{"formula": "Pb2NbO2(SeO3)2Cl", "sg": "P21", "xc": "r2SCAN meta-GGA", "remark": "signs depend on the cell's orientation", "piezoelectric constant e34 [C/m2]": 0.04, "piezoelectric constant e36 [C/m2]": 0.07}
{"formula": "β-Mo2BaTeO9", "xc": "r2SCAN meta-GGA", "remark": "signs depend on the cell's orientation", "piezoelectric constant e14 [C/m2]": 0.49, "piezoelectric constant e16 [C/m2]": 0.94, "piezoelectric constant e21 [C/m2]": 0.29, "piezoelectric constant e22 [C/m2]": 1.13, "piezoelectric constant e23 [C/m2]": 0.38, "piezoelectric constant e25 [C/m2]": 0.07}
{"formula": "MoVAlO6", "sg": "P42nm, #102", "xc": "r2SCAN+U and HSE06", "remark": "signs depend on the cell's orientation", "piezoelectric constant e15 [C/m2]": 0.05, "piezoelectric constant e31 [C/m2]": 0.29, "piezoelectric constant e33 [C/m2]": 0.79}
{"formula": "CrBeY3S7", "sg": "P63, #173", "xc": "r2SCAN and HSE06", "remark": "signs depend on the cell's orientation", "piezoelectric constant e14 [C/m2]": -0.02, "piezoelectric constant e15 [C/m2]": 0.23, "piezoelectric constant e31 [C/m2]": -0.11, "piezoelectric constant e33 [C/m2]": -0.75}
{"formula": "KPrP4O12", "sg": "P21", "xc": "r2SCAN meta-GGA", "remark": "signs depend on the cell's orientation", "piezoelectric constant e14 [C/m2]": -0.11, "piezoelectric constant e16 [C/m2]": 0.04, "piezoelectric constant e21 [C/m2]": -0.13, "piezoelectric constant e22 [C/m2]": -0.33, "piezoelectric constant e23 [C/m2]": 0.03, "piezoelectric constant e25 [C/m2]": -0.12}
{"formula": "Ag2CdI4", "sg": "I-42m", "xc": "r2SCAN+rVV10 and r2SCAN", "remark": "signs depend on the cell's orientation", "piezoelectric constant e14 [C/m2]": -0.21, "piezoelectric constant e36 [C/m2]": -0.24}
{"formula": "ZrCaO3", "sg": "R3c, #161", "xc": "r2SCAN meta-GGA", "remark": "signs depend on the cell's orientation", "piezoelectric constant e15 [C/m2]": 1.20, "piezoelectric constant e22 [C/m2]": 0.42, "piezoelectric constant e31 [C/m2]": -0.01, "piezoelectric constant e33 [C/m2]": 1.86}
{"formula": "Sn2Hg3Ag4Se9", "sg": "P1, #1", "xc": "r2SCAN+rVV10 and r2SCAN", "remark": "signs depend on the cell's orientation", "piezoelectric constant e11 [C/m2]": -0.21, "piezoelectric constant e12 [C/m2]": -0.02, "piezoelectric constant e13 [C/m2]": -0.06, "piezoelectric constant e14 [C/m2]": 0.05, "piezoelectric constant e15 [C/m2]": 0.16, "piezoelectric constant e16 [C/m2]": 0.11}
{"formula": "SnHfSi2O7", "sg": "C2, #5", "xc": "r2SCAN meta-GGA", "remark": "signs depend on the cell's orientation", "piezoelectric constant e14 [C/m2]": -2.61, "piezoelectric constant e16 [C/m2]": 1.31, "piezoelectric constant e21 [C/m2]": -0.01, "piezoelectric constant e22 [C/m2]": -0.20, "piezoelectric constant e23 [C/m2]": -0.10, "piezoelectric constant e25 [C/m2]": -0.26}
{"formula": "Ag2CaGeS4", "sg": "I222, #23", "xc": "r2SCAN meta-GGA", "remark": "signs depend on the cell's orientation", "piezoelectric constant e14 [C/m2]": 0.61, "piezoelectric constant e25 [C/m2]": 0.29, "piezoelectric constant e36 [C/m2]": 0.76}
{"formula": "NdKSiS4", "sg": "P21, #4", "xc": "r2SCAN+rVV10 and r2SCAN", "remark": "signs depend on the cell's orientation", "piezoelectric constant e34 [C/m2]": -0.06, "piezoelectric constant e36 [C/m2]": 0.04}
{"formula": "Al3InAs4", "sg": "P-43m, #215", "xc": "r2SCAN meta-GGA", "remark": "signs depend on the cell's orientation", "piezoelectric constant e14 [C/m2]": -0.06}
{"formula": "La2CaTe4", "sg": "I-42d, #122", "xc": "r2SCAN+rVV10 and r2SCAN", "remark": "signs depend on the cell's orientation", "piezoelectric constant e14 [C/m2]": -0.25, "piezoelectric constant e36 [C/m2]": -0.31}
{"formula": "GaInZnTe2Se2", "sg": "C2, #5", "xc": "r2SCAN+rVV10 and r2SCAN", "remark": "signs depend on the cell's orientation", "piezoelectric constant e34 [C/m2]": 0.07, "piezoelectric constant e36 [C/m2]": -0.07}
{"formula": "SnGeO4", "sg": "I41md, #109", "xc": "r2SCAN meta-GGA", "remark": "signs depend on the cell's orientation", "piezoelectric constant e15 [C/m2]": 0.13, "piezoelectric constant e31 [C/m2]": 0.10, "piezoelectric constant e33 [C/m2]": -0.10}
{"formula": "AlScCaSiO6", "sg": "C2, #5", "xc": "r2SCAN meta-GGA", "remark": "signs depend on the cell's orientation", "piezoelectric constant e34 [C/m2]": 0.07, "piezoelectric constant e36 [C/m2]": -0.08}
{"formula": "Bi4Ba8O17", "sg": "P1, #1", "xc": "r2SCAN meta-GGA", "remark": "signs depend on the cell's orientation", "piezoelectric constant e11 [C/m2]": -0.09, "piezoelectric constant e12 [C/m2]": 0.22, "piezoelectric constant e13 [C/m2]": 0.00, "piezoelectric constant e14 [C/m2]": -0.02, "piezoelectric constant e15 [C/m2]": 0.00, "piezoelectric constant e16 [C/m2]": 0.02}
{"formula": "Li8CoO6", "sg": "P63cm", "xc": "r2SCAN+U and HSE06", "remark": "signs depend on the cell's orientation", "piezoelectric constant e15 [C/m2]": -0.05, "piezoelectric constant e31 [C/m2]": -0.14, "piezoelectric constant e33 [C/m2]": -0.08}
{"formula": "AlInZnSe4", "sg": "I-4, #82", "xc": "r2SCAN+rVV10 and r2SCAN", "remark": "signs depend on the cell's orientation", "piezoelectric constant e14 [C/m2]": 0.16, "piezoelectric constant e15 [C/m2]": 0.00, "piezoelectric constant e31 [C/m2]": 0.00, "piezoelectric constant e36 [C/m2]": 0.19}
{"formula": "SrVTeO6", "sg": "P312", "xc": "r2SCAN and HSE06", "remark": "signs depend on the cell's orientation", "piezoelectric constant e14 [C/m2]": 0.06, "piezoelectric constant e22 [C/m2]": 0.18}
{"formula": "CrCuS2", "sg": "R3m, #160", "xc": "r2SCAN and PBEsol+U", "remark": "signs depend on the cell's orientation", "piezoelectric constant e15 [C/m2]": 0.04, "piezoelectric constant e22 [C/m2]": -0.15, "piezoelectric constant e31 [C/m2]": -0.01, "piezoelectric constant e33 [C/m2]": -0.33}
{"formula": "Ga4MnZnS8", "sg": "C2, #5", "xc": "r2SCAN and HSE06", "remark": "signs depend on the cell's orientation", "piezoelectric constant e14 [C/m2]": 0.01, "piezoelectric constant e16 [C/m2]": 0.10, "piezoelectric constant e21 [C/m2]": 0.16, "piezoelectric constant e22 [C/m2]": 0.00, "piezoelectric constant e23 [C/m2]": -0.16, "piezoelectric constant e25 [C/m2]": -0.02}
{"formula": "B4C", "sg": "Cm", "xc": "r2SCAN meta-GGA", "remark": "signs depend on the cell's orientation", "piezoelectric constant e11 [C/m2]": 0.06, "piezoelectric constant e12 [C/m2]": -0.06, "piezoelectric constant e13 [C/m2]": -0.01, "piezoelectric constant e15 [C/m2]": 0.06, "piezoelectric constant e24 [C/m2]": 0.23, "piezoelectric constant e26 [C/m2]": -0.20}
{"formula": "Ga2ZnTeSe3", "sg": "P1, #1", "xc": "r2SCAN+rVV10 and r2SCAN", "remark": "signs depend on the cell's orientation", "piezoelectric constant e21 [C/m2]": 0.01, "piezoelectric constant e22 [C/m2]": 0.02, "piezoelectric constant e23 [C/m2]": 0.00, "piezoelectric constant e24 [C/m2]": 0.00, "piezoelectric constant e25 [C/m2]": -0.06, "piezoelectric constant e26 [C/m2]": 0.01}